{"compound": "Ca2SmNi2", "space_group": "C2/m", "system": "(001) surface", "method": "RPBE", "remark": "on (001), nearest to Ni", "DFT-RPBE N2 dissociation barrier relative to the adsorbed molecule [eV]": 0.36, "transition-state energy ETS for dissociative adsorption of N2 with the RPBE functional [eV]": -0.23, "RPBE energy of N2 fragments coadsorbed on neighboring sites [eV]": -1.41}
{"compound": "10 µm of 4H-AlGaN2, doped to 2e15 cm⁻³", "method": "Quantum ESPRESSO (PBE)", "reverse breakdown voltage VBR [V]": 2890, "maximum electric field at breakdown [MV/cm]": 3.09, "log10 of the tunneling current density at breakdown [A/cm²]": -2.55, "hole impact ionization threshold energy [eV]": 3.69}
{"compound": "ScPt2In", "space_group": "Fm-3m", "method": "r²SCAN", "density [g cm⁻³]": 13.02, "formation energy with respect to competing phases [meV/atom]": 12, "cohesive energy [eV/atom]": 5.44, "density of states at the Fermi level [per eV per atom]": 0.43}
{"compound": "LaNiIn2", "space_group": "Cmcm", "system": "(010) surface", "method": "r²SCAN", "dissociative adsorption barrier of gas-phase NH3 (r2SCAN) [eV]": 0.03, "ΔE‡_diss(NH3*, r²SCAN) [eV]": 0.86, "ETS(NH3 dissociation, r²SCAN) [eV]": 0.03, "ΔE_ads of undissociated NH3 at the r²SCAN level [eV]": -0.83, "EFS(NH3 dissociation, adjacent fragments, r²SCAN) [eV]": -1.20}
{"compound": "Rb2CaMgCl6", "space_group": "I4/m", "system": "gap: HSE06, wavelength: 589, thickness: 500", "method": "r²SCAN", "theoretical Kane energy at the minimum direct band gap [eV]": 0.00}
{"compound": "Mg4Ga3B6", "space_group": "R-3m", "system": "(0001) surface", "method": "r²SCAN", "E_surf [J/m2]": 0.80}
{"compound": "DyNiB12", "space_group": "F-43m", "method": "r²SCAN", "E_f [eV/atom]": -0.12}
{"compound": "−1%-strained HO–Si(NH)–S–Si–OH dimer surface", "method": "r2SCAN ΔSCF with a full core hole", "O 1s core-level shift [eV]": 0.55, "Si 2p CLS (left atom) [eV]": 1.53, "shift in 2p binding energy of the Si atom on the right [eV]": 1.41}
{"compound": "cubic potassium hexahydridosilicate", "space_group": "Fm-3m", "method": "HSE06", "theoretical bandgap energy [eV]": 3.11}
{"compound": "NaLiMoO4", "space_group": "P4122", "method": "GW (G₀W₀@r2SCAN)", "theoretical bandgap energy [eV]": 7.06}
{"compound": "LuFe2Si2", "space_group": "I4/mmm", "system": "(001) surface", "method": "RPBE", "remark": "relaxed again to a c axis 8% shorter than its try's", "Ead of N using RPBE [eV]": 0.15}
{"compound": "V2CP MAX phase", "system": "(0001) surface", "method": "r2SCAN+rVV10", "E_surf [J/m2]": 2.40}
{"compound": "Ca2GaTaO6", "space_group": "P21/c", "method": "r²SCAN", "average volume per atom [Å^3/atom]": 11.5}
{"compound": "HfTe3O8", "space_group": "Ia-3", "method": "PBE0", "total magnetic moment per atom [μB/atom]": 0.00}
{"compound": "LiRhBi", "space_group": "F-43m", "system": "(211) surface", "method": "r2SCAN+rVV10", "E_surf [J/m2]": 1.14}
{"compound": "Y2IrAu2", "space_group": "I4/mmm", "system": "(110) surface", "method": "r2SCAN+rVV10", "E_surf [J/m2]": 1.35}